Simulation summary

Q: What does PBEsol on HSE06 geometries give for a Zn–Cu defect pair (Zn_Si–Cu_i) in silicon (charge +1, spin 1, about C3v symmetry, nucleus: Si with 3 Si at 2.35 Å, 1 Zn at 2.55 Å and 1 Cu at 2.58 Å, with the most spin, mean of 3 alike) (remark: the ground state is unsure; probably depends on the cell's size; the isotropic part lacks core polarization)?
A: The ²⁹Si isotropic hyperfine coupling constant is -18.6 MHz and the anisotropic HF interaction constant b for ²⁹Si (defined by A∥ = a + 2b) is -8.10 MHz.

Task: estimate the hybrid DFT (HSE06) result for N on O's site next to interstitial H in Si2N2O (Cmc21) (charge +1, spin 1/2, about Cs symmetry, nucleus: Si with 1 O at 1.62 Å and 3 N at 1.71 to 1.74 Å, 3.64 Å from the atom with the most spin, mean of 2 alike) (remark: the isotropic part lacks core polarization).
Answer: ²⁹Si isotropic hyperfine coupling constant 5.07 MHz and anisotropic HF interaction constant b for ²⁹Si (defined by A∥ = a + 2b) -0.15 MHz